{"formula": "O vacancy plus 2 H near the a-SiO₂/a-InGaZnO₄ heterointerface, model 2", "case": "1.8 Å into the a-SiO₂ from interface 2", "xc": "HISS", "remark": "one site in one model; the passivant doesn't stay bonded at the defect; its depth differs with its charge; not checked against measurements", "total energy gain from adding 2 free H atoms, with the Fermi level at the top of the valence band of amorphous InGaZnO₄ [eV]": 10.69, "E_bind(2 H) referenced to free atoms, positive for binding, at EF = midgap of a-InGaZnO₄ [eV]": 7.14}
{"formula": "tetragonal Ru₂Al₃", "sg": "I4/mmm", "case": "Os₂Al₃-type, uniaxial tension along [001], other stress components relaxed", "xc": "DFT (r2SCAN)", "smallest ruthenium–aluminum separation at maximum stress between atoms that were neighbours at zero strain [Å]": 2.52, "longest Ru-Al distance at maximum stress among pairs that are neighbours in the undeformed lattice [Å]": 3.69, "shortest Al–Al bond length at peak stress among bonds present in the unstrained crystal [Å]": 2.98, "longest Al–Al bond length at peak stress (bonds as defined in the unstrained crystal) [Å]": 3.12, "shortest Ru–Ru bond length at peak stress among bonds present in the unstrained crystal [Å]": 3.21, "longest Ru–Ru bond length at peak stress (bonds as defined in the unstrained crystal) [Å]": 3.21}
{"formula": "bare W(110)", "case": "reaction HfCp(NMe2)3 → C11H22HfN3* + H* (by C-H scission; HfCp(NMe2)3 = (cyclopentadienyl)tris(dimethylamido)hafnium) at a full inhibitor layer of butylphosphonic acid (bound by BuPO3H2 → PC4H10O3* + ½ H2; 5.4 per nm²), 1.48 nm² cell, gas at 10 Pa", "xc": "transition-state theory on optB88-vdW//r2SCAN+rVV10", "remark": "not checked against measurements; a surface atom is drawn up, over an unknown barrier; from a constrained structure, not a true saddle; with estimated vibrations", "log10 of the first-order rate constant for reaction of the adsorbed species, in s⁻¹, at 250 °C": -86.3}
{"formula": "hydroxylated monoclinic HfO₂(1̄11) with 2.3 terminal and 2.3 bridging OH/nm²", "case": "reaction O-H* + SiMe2(NMe2)2 → O-SiMe2(NMe2)* + HNMe2 (first ligand exchange), in-plane supercell area 1.31 nm²", "xc": "r2SCAN+rVV10", "difference in zero-point energy between the transition state and the adsorbed state [eV]": 0.05, "zero-point energy correction to the transition-state energy relative to the separated reactants [eV]": 0.05, "change in the pre-reaction adsorption energy on including ZPE [eV]": 0.00}